Calculated properties

| Formula | Space group | Case | Theory | Result |
|---|---|---|---|---|
| TiSe2 | - | sheet, -1.5% biaxial strain in its plane | PBEsol | density of states N(E) averaged over approximately E_F ± 0.2 eV 0.335 states/eV per atom; elastic strain energy 3.942 meV atom⁻¹; mean normal membrane stress (tension positive) -1.321 N/m |
| CaAgO2 | Cmme, No. 67 | - | PBE | calculated band gap E_g 0.00 eV |